DFT results

According to r²SCAN+rVV10, Hf<sub>0.5</sub>Zr<sub>0.5</sub>O<sub>2</sub> (polar orthorhombic Pca2₁) doped with Mg on 3.12% of the cation sublattice and charge-balanced by vacancies on 1.56% of O sites ((111) film at +1% biaxial strain, one quasi-random Zr16Hf15MgO63 cell, uniform polarization reversal with the polar and spacer layers swapping roles) (remark: the band's highest image may be no saddle; another path to the same state is lower) has a V/N<sub>cation</sub> at the transition state of 35.20 Å3 and a computed band-gap energy (at the transition state) of 4.37 eV. At the r²SCAN+rVV10 level, polar orthorhombic (Pca21) HfO2 with Ca on 3.12% of the cation sites and compensating vacancies on 1.56% of the O sites ((111) film at 0% biaxial strain, one quasi-random Hf31CaO63 cell, uniform polarization reversal with oxygen crossing the cation planes, through Pbcm) shows a V/N<sub>cation</sub> at the transition state of 32.69 Å3 and a computed band-gap energy (at the transition state) of 3.88 eV. At the r²SCAN+rVV10 level, polar orthorhombic ZrO<sub>2</sub> with both Si substitution (3.12% of cation sites) and uncompensated O-site vacancies (1.56% of O sites) (stress-free, one quasi-random Zr31SiO63 cell, uniform polarization reversal with the polar and spacer layers swapping roles) shows a V/N<sub>cation</sub> at the transition state of 33.84 Å3 and a computed band-gap energy (at the transition state) of 1.55 eV. According to r²SCAN+rVV10, ZrO<sub>2</sub>, tetragonal, S.G. P42/nmc, 6.25% of cation sites occupied by Si (clamped to the polar phase's (111) plane at +1% biaxial strain, in its own lowest orientation, one quasi-random Zr30Si2O64 cell) (remark: the tetragonal cell is distorted, and is tetragonal only on average) has a V per cation of 33.74 Å3 and a σ<sub>in</sub>-plane, mean (+ tensile, − compressive) of 0.9 GPa. At the r²SCAN+rVV10 level, charge-compensated Al/Sc co-doped polar orthorhombic ZrO<sub>2</sub> (Pca2_1) with Al on 3.12% and Sc on 3.12% of cation sites and vacancies on 1.56% of O sites (stress-free, one quasi-random Zr30AlScO63 cell, uniform polarization reversal through the tetragonal structure) shows a V/N<sub>cation</sub> at the transition state of 33.83 Å3 and a computed band-gap energy (at the transition state) of 3.98 eV. According to r²SCAN+rVV10, polar orthorhombic (Pca21) HfO2 with Ca on 6.25% of the cation sites and Mo on 6.25% of the cation sites (stress-free, one quasi-random Hf28Ca2Mo2O64 cell, uniform polarization reversal through the tetragonal structure) has a V/N<sub>cation</sub> at the transition state of 33.65 Å3 and a computed band-gap energy (at the transition state) of 2.43 eV. At the r²SCAN+rVV10 level, Zn-doped Al<sub>0.75</sub>Sc<sub>0.25</sub>N in the planar-constrained layered hexagonal phase (6.25% cation substitution, compensating vacancies at 2.08% of N sites) (stress-free, one quasi-random Al33Sc12Zn3N47 cell) shows a V per cation of 21.47 Å3 and an axial ratio c/a of 1.241. At the r²SCAN+rVV10 level, Sr:ZrO<sub>2</sub> in the antipolar Pbca phase, 3.12 cation% Sr, with compensating V_O on 1.56% of O sites (clamped to the polar phase's (001) plane at -1% biaxial strain, in its own lowest orientation, one quasi-random Zr31SrO63 cell) shows a V per cation of 33.66 Å3 and a σ<sub>in</sub>-plane, mean (+ tensile, − compressive) of -3.0 GPa. At the r²SCAN+rVV10 level, ZrO<sub>2</sub> (polar orthorhombic Pca2₁) doped with Fe on 6.25% of the cation sublattice and charge-balanced by vacancies on 1.56% of O sites (stress-free, one quasi-random Zr30Fe2O63 cell, uniform polarization reversal with oxygen crossing the cation planes, through Pbcm) shows a V/N<sub>cation</sub> at the transition state of 32.91 Å3 and a computed band-gap energy (at the transition state) of 1.88 eV. At the r²SCAN+rVV10 level, cubic rocksalt (B1) Al<sub>0.75</sub>Sc<sub>0.25</sub>N with 4.17% gadolinium substitution on the cation sublattice (stress-free, one quasi-random Al34Sc12Gd2N48 cell) shows a V per cation of 18.83 Å3. According to r²SCAN+rVV10, polar orthorhombic (Pca21) Hf0.5Zr0.5O2 with Y on 6.25% of the cation sites and compensating vacancies on 1.56% of the O sites ((001) film at +1% biaxial strain, one quasi-random Hf15Zr15Y2O63 cell, uniform polarization reversal with oxygen crossing the cation planes, through Pbcm) has a V/N<sub>cation</sub> at the transition state of 33.43 Å3 and a computed band-gap energy (at the transition state) of 3.76 eV. According to r²SCAN+rVV10, Hf<sub>0.25</sub>Zr<sub>0.75</sub>O<sub>2</sub> (polar orthorhombic Pca2₁) doped with Sr on 3.12% of the cation sublattice and charge-balanced by vacancies on 1.56% of O sites (stress-free, one quasi-random Zr24Hf7SrO63 cell) has a V per cation of 33.96 Å3 and a mean displacement of the anions along the polar axis from the cubic fluorite positions of 0.283 Å. At the r²SCAN+rVV10 level, wurtzite GaN with Li on 12.5% of the cation sites and P on 12.5% of the cation sites (stress-free, one quasi-random Ga36Li6P6N48 cell) shows a V per cation of 22.14 Å3, an axial ratio c/a of 1.635 and a mean u parameter of 0.3832. According to r²SCAN+rVV10, Ge-alloyed polar Pca2₁ Hf<sub>0.5</sub>Zr<sub>0.5</sub>O<sub>2</sub> with Ge on 6.25% of cation sites (stress-free, one quasi-random Hf15Zr15Ge2O64 cell, uniform polarization reversal with oxygen crossing the cation planes, through Pbcm) has a V/N<sub>cation</sub> at the transition state of 32.34 Å3 and a computed band-gap energy (at the transition state) of 4.15 eV. According to r²SCAN+rVV10, polar orthorhombic (Pca21) HfO2 with Si on 6.25% of the cation sites ((001) film at -2% biaxial strain, one quasi-random Hf30Si2O64 cell) has a V per cation of 32.08 Å3, a mean displacement of the anions along the polar axis from the cubic fluorite positions of 0.254 Å and a σ<sub>in</sub>-plane, mean (+ tensile, − compressive) of -8.5 GPa. According to r²SCAN+rVV10, planar-constrained hexagonal h-GaN with 16.7% of the cations replaced by Ca and 8.33% by Ta (stress-free, one quasi-random Ga36Ca8Ta4N48 cell) has a V per cation of 24.01 Å3 and an axial ratio c/a of 1.334.